Computed values

We ran Stillinger-Weber (force field) on Zn3S2Te (No. 119) (-3% (001) biaxial strain) and found that its lowest optical phonon at the zone centre (negative if imaginary) is 89.89 cm⁻¹.
We ran PBE on 4H-Ge (No. 194) (-3% (0001) biaxial strain) and found that its lowest optical phonon at the zone centre (negative if imaginary) is 47.59 cm⁻¹.
When Al2PAs (No. 160) is calculated with SevenNet-l3i5 (machine-learned potential), the lowest optical phonon at the zone centre (negative if imaginary) is 90.13 cm⁻¹.
When CeLaCu4 (F-43m) is calculated with PET-OMat-S (machine-learned potential), the lowest optical phonon at the zone centre (negative if imaginary) is 79.67 cm⁻¹.
We ran PBE on InAlO3 (No. 167) and found that its lowest optical phonon at the zone centre (negative if imaginary) is -137.9 cm⁻¹.
When a two-dimensional (2D) nanosheet of SnSSe is calculated with r2SCAN, the lowest optical phonon at the zone centre (negative if imaginary) is -106.2 cm⁻¹.
We ran r2SCAN on Mg2CdZnO4 (P4/mmm) and found that its lowest optical phonon at the zone centre (negative if imaginary) is 115.0 cm⁻¹.
When CuPt-ordered In2PAs (R3m) (+0.5% uniaxial strain along [0001]) is calculated with PBEsol, the lowest optical phonon at the zone centre (negative if imaginary) is 46.88 cm⁻¹.
We ran PBEsol on cubic diamond (C) (+1% (001) biaxial strain) and found that its lowest optical phonon at the zone centre (negative if imaginary) is 1281 cm⁻¹.
When HgZn2Se3 (No. 71) is calculated with PBE+D3, the lowest optical phonon at the zone centre (negative if imaginary) is -62.08 cm⁻¹.
We ran MACE-MPA-0 (machine-learned potential) on Hf3Nb3C4 (No. 156) and found that its lowest optical phonon at the zone centre (negative if imaginary) is -63.27 cm⁻¹.
When AsSbSeTe2 (No. 160) is calculated with PET-MAD-S 1.6+D3(BJ) (machine-learned potential), the lowest optical phonon at the zone centre (negative if imaginary) is 44.18 cm⁻¹.
When TiS2 (No. 164) ((0001) plane strained biaxially by +3%, remaining dimensions unchanged) is calculated with PBE+D3(BJ), the lowest optical phonon at the zone centre (negative if imaginary) is 131.2 cm⁻¹.
When Ba2LaNbO6 (C2/m) (-3.6% biaxial strain in the (001) plane, other dimensions held) is calculated with r2SCAN, the lowest optical phonon at the zone centre (negative if imaginary) is 93.24 cm⁻¹.
When NbZrC (No. 156) is calculated with SevenNet-l3i5 (machine-learned potential), the lowest optical phonon at the zone centre (negative if imaginary) is 152.0 cm⁻¹.
We ran MACE-MPA-0 (machine-learned potential) on CdSiCTe (No. 156) and found that its lowest optical phonon at the zone centre (negative if imaginary) is 50.14 cm⁻¹.